formula, space group, method, result
Cl8Co2CsRh, "R-3, no. 148", r2SCAN+U+rVV10, Curie temperature 2.5 K; mean field temperature 3.7 K; Curie Weiss temperature 3.7 K; magnon bandwidth 1.4 meV
fresnoite-type Cs2O8V3, -, r2SCAN+U, Curie temperature 0.85 K; mean field temperature 1.6 K; Curie Weiss temperature 1.6 K; magnon bandwidth 1.6 meV; spin wave stiffness 2.3 meV Å²; exchange stiffness 0.00 pJ/m